First-principles data

DFT-PBEsol predicts that Ga3BN3As (space group P3m1) has an elastic stiffness coefficient c44 of 81.57 GPa, a Poisson's ratio (Hill) of 0.239, an estimated Vickers hardness (empirical correlation) of 15.73 GPa, a vL (polycrystal) of 7.219 km/s, a polycrystalline transverse sound velocity of 4.229 km/s and a θD^el of 609.6 K. PET-OMAD-S (machine-learned potential) predicts that Ti2TaAl3 (space group P-3m1) has an elastic stiffness coefficient c44 of 47.32 GPa, a Poisson's ratio (Hill) of 0.289, a vL (polycrystal) of 5.680 km/s, a polycrystalline transverse sound velocity of 3.096 km/s and a θD^el of 407.8 K. PET-OMAD-S+D3(BJ) (machine-learned potential) predicts that InZn3GaSe6 (space group R3m) has an elastic stiffness coefficient c44 of 15.50 GPa and a Poisson's ratio (Hill) of 0.353. PET-OMat-S+D3(BJ) (machine-learned potential) gives NaBeSb (space group P4/nmm) an elastic stiffness coefficient c44 of 17.95 GPa, a Poisson's ratio (Hill) of 0.290, a vL (polycrystal) of 4.106 km/s, a polycrystalline transverse sound velocity of 2.233 km/s and a θD^el of 271.8 K. MACE-MPA-0 (machine-learned potential) gives Cu2GaBS4 (space group I-42m) an elastic stiffness coefficient c44 of 48.68 GPa, a Poisson's ratio (Hill) of 0.327, a vL (polycrystal) of 5.687 km/s, a polycrystalline transverse sound velocity of 2.886 km/s and a θD^el of 377.6 K. PET-MAD-S 1.6 (machine-learned potential) predicts that NaRhTe2 (space group R-3m) has an elastic stiffness coefficient c44 of 15.05 GPa, a Poisson's ratio (Hill) of 0.301, a vL (polycrystal) of 3.334 km/s, a polycrystalline transverse sound velocity of 1.780 km/s and a θD^el of 202.2 K. PET-OMAD-S (machine-learned potential) gives InGa3AlN5 (space group R3m) an elastic stiffness coefficient c44 of 72.44 GPa, a Poisson's ratio (Hill) of 0.280, an estimated Vickers hardness (empirical correlation) of 13.11 GPa, a vL (polycrystal) of 6.986 km/s, a polycrystalline transverse sound velocity of 3.859 km/s and a θD^el of 559.4 K. DFT (LDA) gives MgCaTe2 (space group P4/mmm) an elastic stiffness coefficient c44 of 21.43 GPa, a Poisson's ratio (Hill) of 0.245, a vL (polycrystal) of 4.286 km/s, a polycrystalline transverse sound velocity of 2.491 km/s and a θD^el of 270.5 K.